We ran harmonic transition-state theory on optB88-vdW//rev-vdW-DF2 on the reaction BN(CH3)2* → N(CH3)2* + B* on Mo(110) (remark: the same calculation in rev-vdW-DF2 missed its lab check on barriers) and found that its log10 of the forward rate constant in s⁻¹ at 200 °C is -1.3, its log10 of the forward rate constant in s⁻¹ at 300 °C is 1.2, its log10 of the forward rate constant in s⁻¹ at 400 °C is 3.0 and its log10(k_rev/s⁻¹) at 300 °C, per site at unit coverages is 5.2.